Simulation summary

With r2SCAN+rVV10, we obtain for SnLi2Cs2Br6 (C2/m) a zz component of the Cs electric-field-gradient tensor in its principal axis system of -1.05 ×10²¹ V/m², an asymmetry parameter of the electric field gradient at Cs of 0.26, a Cs quadrupolar coupling constant CQ (absolute value) of 0.087 MHz, a highest Cs NQR frequency of 0.019 MHz, a zz component of the Li electric-field-gradient tensor in its principal axis system of 0.23 ×10²¹ V/m² and an asymmetry parameter of the electric field gradient at Li of 0.04.

With HSE06, we obtain for SnCaS2 (P2_1/m) a calculated minimum direct energy gap of 0.85 eV, a calculated E_gap with SO coupling of 0.81 eV and a calculated minimum vertical band gap in the presence of SOC of 0.82 eV.

With r2SCAN, we obtain for double perovskite RuLa2LiO6 a K/G of 1.78, a longitudinal speed of sound of 5.32 km/s, a vt of 3.01 km/s, a Debye-averaged speed of sound of 3.35 km/s, a Debye temperature θD of 433 K and a κL,min of 1.2 W m-1 K-1.

With r2SCAN+rVV10, we obtain for HgCaK2Br6 (R3) a conduction-band effective mass parallel to the ab plane of 0.71 m_e and an electron effective mass along c of 0.54 m_e.

With r2SCAN, we obtain for InCuY2S4 (Cmcm) an energy separation ΔE to the next valence band of 0.09 eV.

With r2SCAN+U+rVV10, we obtain for C2H7MnO8P (P2_1/c) an energy above the convex hull of 94 meV per atom and a theoretical density of 2.47 g/cm3.

With r2SCAN + SOC, we obtain for MgNH (P6/m) a valence-band spin splitting of 0.00 meV, a k-linear spin-splitting coefficient of the valence band of 0.00 eV Å, a spin-orbit-induced spin splitting in the conduction band of 0.00 meV and a SOC-induced spin-splitting parameter α (conduction band) of 0.00 eV Å.

Calculations on NH4CuPO4·H2O (Pmn21) with r2SCAN+rVV10 yield an enthalpy of formation of -1.22 eV per atom.